Simulation summary

DFT (PBE) predicts that hexagonal Ta2W3N5 (P-6m2, hexagonal) (same cell size and shape as V2W3N5) has an electronic density of states near the Fermi level (within about 0.2 eV) of 0.316 states/eV per atom.

DFT-LDA predicts that tetragonal Co2RuPtCu4 (P4mm, tetragonal) has an electronic density of states near the Fermi level (within about 0.2 eV) of 0.801 states/eV per atom, a spin polarization ratio near the Fermi energy of -18.95 % and a highest spin magnetic moment among all atomic sites of 1.594 Bohr magnetons.

DFT (PBEsol) predicts that rhombohedral Y2NP (R-3m, rhombohedral) (+1.6% [1-100] uniaxial strain) has an electronic density of states near the Fermi level (within about 0.2 eV) of 0.131 states/eV per atom, a strain energy per atom of 2.039 meV atom⁻¹ and a σ (uniaxial, tension positive) of 2.317 GPa.

DFT (PBEsol) gives rhombohedral V2CSi (R-3m, rhombohedral) (+2.25% biaxial strain in (0001), no Poisson relaxation) (remark: doubtful: the average over energy may be far from the value at the Fermi level itself, and can even change the other way) an electronic density of states near the Fermi level (within about 0.2 eV) of 1.017 states/eV per atom.

LDA (VWN) predicts that trigonal NbTaS2Se2 (P3m1, trigonal) has an electronic density of states near the Fermi level (within about 0.2 eV) of 0.840 states/eV per atom.

DFT (PBE) predicts that ω-Nb (P6/mmm) has an electronic density of states near the Fermi level (within about 0.2 eV) of 1.002 states/eV per atom, an average band velocity magnitude at EF of 4.496 10⁵ m/s, an elastic stiffness c11 of 252.4 GPa, an elastic stiffness c12 of 131.8 GPa, an elastic stiffness c13 of 91.13 GPa and an elastic stiffness c33 of 356.1 GPa.

r2SCAN meta-GGA gives monoclinic TaVMoSi6 (P2, monoclinic) (at 3 GPa) an electronic density of states near the Fermi level (within about 0.2 eV) of 0.371 states/eV per atom.

DFT-LDA predicts that monoclinic ZrWS4 (P2/m, monoclinic) (at 0.5 GPa) has an electronic density of states near the Fermi level (within about 0.2 eV) of 0.527 states/eV per atom.

rSCAN predicts that orthorhombic NbTaMo2Si4 (Pmmm, orthorhombic) has an electronic density of states near the Fermi level (within about 0.2 eV) of 0.557 states/eV per atom.

revPBE predicts that Hg2SbCl (R3m) has an electronic density of states near the Fermi level (within about 0.2 eV) of 0.185 states/eV per atom and an average band velocity magnitude at EF of 3.194 10⁵ m/s.

DFT (PBEsol) gives PtCoGeSi (P21) an electronic density of states near the Fermi level (within about 0.2 eV) of 0.539 states/eV per atom.

r2SCAN meta-GGA predicts that tetragonal Al2Cu (P4/mmm, tetragonal) has an electronic density of states near the Fermi level (within about 0.2 eV) of 0.269 states/eV per atom and an average band velocity magnitude at EF of 11.35 10⁵ m/s.